Simulation summary

Formula; System; Method; Mean density of states in a window of roughly ±0.2 eV centred on EF [states/eV per atom]
fcc ruthenium(110); 8.0 Å thick layer; DFT (PBEsol); 1.199